PBE0 predicts that Si_Hf–F_O in ferroelectric orthorhombic hafnium oxide (remark: some electrons of F_O–Si_Hf(-3) may be the host's own) has an E_bind (isolated defects minus complex) for F_O (q = -1) + Si_Hf (q = -2) → (F_O–Si_Hf) (q = -3) of 0.90 eV.